Calculated properties

crystal & symmetry & case & method & remark & result \\
\hline
amorphous Si$_3$N$_4$ with 4.3 NH$_2$ and 4.3 NH per 100 Å² of surface & - & reaction Ru(tmm)(CO)3 → Ru(tmm)(CO)2* + CO (Ru(tmm)(CO)3 = tricarbonyl(trimethylenemethane)ruthenium) at a full inhibitor layer of HCOOH (bound by HCOOH + NH2* → CHO2* + NH3; 4.3 per nm²), 1.16 nm² supercell & HSE06-D3(BJ)//r2SCAN+rVV10 & not checked against measurements; its edge-sharing tetrahedra may be unusually reactive; one patch of a glass that a learned potential made; the slab has a lower form & energy change of reaction from isolated reactants to adsorbed products 0.49 eV; net reaction energy with reactants and products at infinite separation 0.82 eV \\
iridium oxide & P4$_2$/mnm, No. 136 & - & TASK & not checked against measurements & (ρ₀λ)_a, constant mean free path 10.6 ×10⁻¹⁶ Ω m²; ρλ along the c axis at constant λ 16.2 ×10⁻¹⁶ Ω m²; ρλ averaged over directions at constant λ 12.0 ×10⁻¹⁶ Ω m² \\